formula	symmetry	case	method	remark	result
Ru	P63/mmc, No. 194	Sb substituting for Ru at the basal ⟨a⟩ edge dislocation, Burgers vector 1/3⟨11-20⟩, line along ⟨1-100⟩, glide plane (0001), one defect per 9.3 Å of line	RPBE on PBEsol geometries	the same calculation in r2SCAN missed its lab check in other metals	dislocation binding energy Eb (Eb > 0 means attraction) 1.98 eV
GaP	F-43m, No. 216	Ni substituting for Ga at the P core of a 30° Shockley partial, Burgers vector 1/6⟨112⟩, line along ⟨110⟩, glide plane (111), core structure: glide set, with its core atoms paired along the line, one defect per 15.4 Å of line	r2SCAN	this method missed its lab check in Si; includes the potential of a charged line, which depends on the cell	segregation energy to the dislocation for charge state -1, sign chosen so that positive means attraction 0.79 eV; segregation energy to the dislocation for charge state -2, sign chosen so that positive means attraction 1.06 eV
SiC	F-43m, No. 216	Ti_Si at the Si core of the 30° Shockley partial dislocation, Burgers vector 1/6⟨112⟩, line along ⟨110⟩, glide plane (111), core structure: glide set, with its core atoms paired along the line, one defect per 12.3 Å of line	r2SCAN	this method missed its lab check in Si	defect–dislocation binding energy at EF = EV + 0.49 eV, positive for attraction 0.68 eV; defect–dislocation binding energy at EF = EV + 1.72 eV, positive for attraction 0.64 eV
BP	F-43m	Ga on P's site at the P core of the 30° Shockley partial, Burgers vector 1/6⟨112⟩, line along ⟨110⟩, glide plane (111), core structure: glide set, with its core atoms paired along the line, one defect per 12.8 Å of line	r2SCAN	this method missed its lab check in Si; includes the potential of a charged line, which depends on the cell	defect–dislocation binding energy at EF = EV + 0.15 eV, positive for attraction 1.22 eV; defect–dislocation binding energy at EF = EV + 1.15 eV, positive for attraction 1.89 eV
GaN	P63mc, No. 186	H_i at a perfect screw dislocation on the basal plane, Burgers vector 1/3⟨11-20⟩, line along ⟨11-20⟩, core structure: shuffle set, in the middle of a six-membered ring, one defect per 12.7 Å of line	r2SCAN	this method missed its lab check in Si	defect–dislocation binding energy at EF = EV + 0.16 eV, positive for attraction 1.55 eV; defect–dislocation binding energy at EF = EV + 2.15 eV, positive for attraction 2.00 eV
GaAs	F-43m, No. 216	B substituting for Ga at the As core of the Lomer edge dislocation, Burgers vector 1/2⟨110⟩, line along ⟨110⟩, glide plane (001), core structure: 5/7 ring, one defect per 16.0 Å of line	dielectric-dependent r2SCAN hybrid on r2SCAN geometries	the same calculation in r2SCAN missed its lab check in Si; the crystal between the cell's cores is strongly sheared	segregation energy to the dislocation for charge state 0, sign chosen so that positive means attraction 1.00 eV
ZnSe	F-43m, No. 216	In_Zn at the Zn core of the 30° Shockley partial dislocation, Burgers vector 1/6⟨112⟩, line along ⟨110⟩, glide plane (111), core structure: glide set, unreconstructed, one defect per 16.0 Å of line	HSE06 on r2SCAN geometries	the same calculation in r2SCAN missed its lab check in Si; includes the potential of a charged line, which depends on the cell	segregation energy to the dislocation for charge state +1, sign chosen so that positive means attraction -0.27 eV
InP	F-43m	C on P's site at the P core of the 30° Shockley partial, Burgers vector 1/6⟨112⟩, line along ⟨110⟩, glide plane (111), core structure: glide set, with its core atoms paired along the line, one defect per 16.7 Å of line	r2SCAN	this method missed its lab check in Si; includes the potential of a charged line, which depends on the cell	defect–dislocation binding energy at EF = EV + 0.49 eV, positive for attraction 0.37 eV; defect–dislocation binding energy at EF = EV + 0.99 eV, positive for attraction 0.37 eV